DFT results

With HSE06@PBE, we obtain for HfZrSn₂S₈ (space group C2/m, #12) (+2.4% biaxial strain parallel to (001), zero out-of-plane strain) a calculated Eg^dir of 1.018 eV.
With HSE06, we obtain for Be₈CoIrAl₂ (space group P-4m2, #115) (under uniaxial strain of -1% in the [100] direction) (remark: doubtful: the k-points may have missed a band edge, or a crossing of bands) a calculated Eg^dir of 0.964 eV.